First-principles data

When Cr on Au's site at the top of the slip by 1/6[11-2] on (111) in Au [Fm-3m] is calculated with RPBE on r2SCAN geometries (remark: not checked against measurements), the segregation energy (on the site nearest the fault plane, negative if bound) is 0.061 eV and the segregation energy (on the lowest site near the fault, negative if bound) is 0.002 eV. When the Pd_Si defect 0.6 Å beneath the Ni-terminated (100) surface of δ-Ni2Si (indices refer to a cell with b < a < c) is calculated with r2SCAN+rVV10 on rescaled rev-vdW-DF2 geometries (remark: the same calculation in rev-vdW-DF2 missed its lab check on pure metals), the segregation energy (from the like site 3.5 Å deep, negative if this site is favored) is 0.00 eV. We ran HSE06 on r2SCAN geometries (VASP) on the H interstitial at a 1SSF(3,1) on (0001) in SiC [P63mc, no. 186] (polytype 4H, Zhdanov numbers along the outward normal of the Si face, net charge +1) (remark: not checked against measurements; a relaxation didn't converge; uncertain by about 0.005 eV from the potential step across the fault) and found that its segregation energy (on the lowest site near the fault's middle, negative if bound, from the side of the polar fault on which the guest's energy is lower) is 0.006 eV. When W substituting for Ti at the unstable stacking fault for 1/3[-12-10] slip on (10-10) in Ti [P63/mmc, no. 194] is calculated with r2SCAN (remark: not checked against measurements; this method probably overstates the magnetism), the segregation energy (on the site nearest the fault plane, negative if bound) is -0.358 eV.